Simulation summary

[transition-state theory on HSE06-D3(BJ)//r²SCAN+rVV10 with a CCSD(T) cluster correction] a-SiO2 with a surface fluorine concentration of 4.1 at./nm², etch step (*O)2SiF2 + ClF3(g) → (*O)SiF3 + *OClF2 (ClF3 breaking the Si-O back bond; once the site has reacted with 1 HF), Si center, neighbors before reaction F (1.56 Å), F (1.57 Å), O (1.60 Å) and O (1.60 Å), scission of the 1.60 Å bond, 1.45 nm² cell (remark: r2SCAN+rVV10 missed its lab check on barriers; a lower path may exist; one patch of a glass that a learned potential made; one site of one small amorphous model; the surface is metastable, as it has a lower form): log10 reaction rate (s⁻¹ per free site, from gas, 1 Torr, 25 °C) = -9.5, log10 reaction rate (s⁻¹ per free site, from gas, 1 Torr, 250 °C) = -5.3, log10 reaction rate (s⁻¹ per free site, from gas, 1 Torr, 600 °C) = -2.9, log10 k (k in s⁻¹, reaction from the adsorbed state, 25 °C) = -2.4, log10 k (k in s⁻¹, reaction from the adsorbed state, 250 °C) = 3.5, log10 k (k in s⁻¹, reaction from the adsorbed state, 600 °C) = 6.6